Computed values

We ran transition-state theory on rev-vdW-DF2//r2SCAN+rVV10 on the reaction N-H* + HfCl4 → N-HfCl3* + HCl on β-Si₃N₄(0001) with Cl and NH coverages of 6.0 and 6.0 nm⁻² (1.50 nm² surface unit cell, gas-phase pressure of 10 Pa) (remark: this method missed its lab check on sticking probabilities; a lower path may exist; with estimated vibrations) and found that its decadic logarithm of the rate coefficient in s⁻¹ for reaction out of the adsorbed state at 250 °C is -22.2.
We ran r2SCAN+rVV10 on the reaction RuCpEt(CO)2 → Ru(C5H5)(CO)2* + Et* (RuCpEt(CO)2 = dicarbonyl(cyclopentadienyl)(ethyl)ruthenium) on Co (0001), bare (supercell area of 0.84 nm²) (remark: a structure isn't fully relaxed) and found that its net Bader charge of the reacting Ru atom at the TS is 0.65 e and its net Bader charge of the reacting C atom at the TS is -0.28 e.
When dicobalt hexacarbonyl tert-butylacetylene adsorbed on a full inhibitor layer of aniline (bound by aniline → C6H6N* + ½ H2; 5.4 per nm²), less one molecule per cell, on Cu (111), bare (supercell area of 1.48 nm²) is calculated with rev-vdW-DF2//r2SCAN+rVV10 (remark: not checked against measurements), the energy of molecular adsorption, with negative values meaning bound is -0.74 eV.
We ran r2SCAN+rVV10 on the reaction C3H9Si* + H2 → C3H10Si + H* at a full inhibitor layer of (dimethylamino)trimethylsilane (bound by SiMe3(NMe2) + H* → SiC3H9* + C2H7N; 2.8 per nm²) on OH-terminated wz-CoO(0001), 5.7 bridge-bonded OH per nm², a model for cobalt's native oxide (supercell area of 1.40 nm²) and found that its newly formed H-O bond length in the product is 0.96 Å.
When the reaction Mo(NtBu)2(NMe2)* + H2 → MoH(NtBu)(NHtBu)(NMe2)* on amorphous MoO3 with 4.1 OH per nm² (a model of molybdenum's native oxide), carrying the product of O-H* + Mo(NtBu)2(NMe2)2 → O-Mo(NtBu)2(NMe2)* + HNMe2 (supercell area of 1.46 nm²) is calculated with rev-vdW-DF2//r2SCAN+rVV10 (remark: not checked against measurements; from a constrained structure, not a true saddle; one patch of a glass that a learned potential made), the reaction barrier from the adsorbed state is 1.27 eV and the TS energy relative to separated reactants is 1.17 eV.
When bis(ethylcyclopentadienyl)ruthenium adsorbed on amorphous Al2O3 with 7.2 F per nm² (1.11 nm² cell) is calculated with transition-state theory on optB88-vdW//r2SCAN+rVV10 (remark: not checked against measurements; one patch of a glass that a learned potential made; the slab has a lower form), the activation energy for molecular desorption from the Arrhenius equation at 250 °C is 1.29 eV, the log10 k_des (k_des in s⁻¹) for desorption of the intact molecule at 150 °C is 2.2, the log10 k_des (k_des in s⁻¹) for desorption of the intact molecule at 250 °C is 5.2, the log10 k_des (k_des in s⁻¹) for desorption of the intact molecule at 350 °C is 7.2 and the log10 k_des (k_des in s⁻¹) for desorption of the intact molecule at 450 °C is 8.6.
When a full inhibitor layer of benzenethiol (bound by PhSH → C6H5S* + ½ H2) on Ru (0001), bare (lateral cell area 1.57 nm², 1.9 molecules per square nanometre) is calculated with optB88-vdW//r2SCAN+rVV10 (remark: r2SCAN+rVV10 missed its lab check on layers' densities and losses), the mean ΔEr per molecule is -3.63 eV.
When the reaction [C4H9S]* + Ru(EtCp)2 → EtCp* + [C4H9S]Ru(EtCp) (Ru(EtCp)2 = bis(ethylcyclopentadienyl)ruthenium) at a full inhibitor layer of butanethiol (bound by BuSH + OH* → C4H9S* + H2O; 5.8 per nm²) on hexagonal-phase La₂O₃(0001) hydroxylated to 10.0 OH groups/nm² (1.20 nm² surface unit cell, gas-phase pressure of 10 Pa) is calculated with transition-state theory on r2SCAN+rVV10 (remark: not checked against measurements; from a constrained structure, not a true saddle; the slab has a lower form; the surface has many forms, and lower ones may exist; with estimated vibrations), the log10 of the reaction probability per impingement at T = 250 °C is -102.3.
When bis(ethylcyclopentadienyl)ruthenium adsorbed on a full inhibitor layer of octylphosphonic acid (bound by OctPO3H2 + OH* → PC8H18O3* + H2O; 4.1 per nm²), less one molecule per cell, on amorphous SiO2 with 4.1 OH per nm² (1.45 nm² cell, gas at 10 Pa) is calculated with transition-state theory on ωB97M-V//r2SCAN+rVV10 (remark: not checked against measurements; one patch of a glass that a learned potential made; the reference layer relaxed to a lower form; the slab has a lower form; with estimated vibrations), the log₁₀ of the equilibrium fractional surface coverage of the undissociated molecule at 250 °C, reactions excluded is -6.9.
We ran optB88-vdW//r2SCAN+rVV10 on the reaction O-[C3H9Si]* + ZrCl4 → O-ZrCl3* + [C3H9Si]Cl at a full inhibitor layer of (dimethylamino)trimethylsilane (bound by SiMe3(NMe2) + H* → SiC3H9* + C2H7N; 2.5 per nm²) on non-crystalline HfO₂ with 6.7 surface OH groups per square nanometer (supercell area of 1.19 nm²) (remark: not checked against measurements; one patch of a glass that a learned potential made) and found that its TS energy relative to separated reactants is -0.02 eV, its reaction barrier from the adsorbed state is 1.10 eV, its reaction energy from the separated reactants to the adsorbed products is -1.27 eV and its overall reaction energy, separated reactants to separated products is -0.84 eV.
When tetrakis(dimethylamido)hafnium adsorbed on clean TiC(100) (supercell area of 1.21 nm²) is calculated with r2SCAN+rVV10 (remark: not checked against measurements), the energy of molecular adsorption, with negative values meaning bound is -2.66 eV.
When the reaction Ru(tmm)(CO)3 → Ru(tmm)(CO)2* + CO* (Ru(tmm)(CO)3 = tricarbonyl(trimethylenemethane)ruthenium) at a full inhibitor layer of 1,3-dimethylimidazol-2-ylidene (bound by IMe → C5H7N2* + ½ H2; 3.4 per nm²), less one molecule per cell, on bare TiN(100) (1.78 nm² cell) is calculated with r2SCAN+rVV10 (remark: an unconfirmed saddle; its electronic state is in doubt), the net Bader charge of the reacting Ti atom at the TS is 1.85 e, the net Bader charge of the reacting Ru atom at the TS is 0.72 e and the net Bader charge of the reacting C atom at the TS is 0.95 e.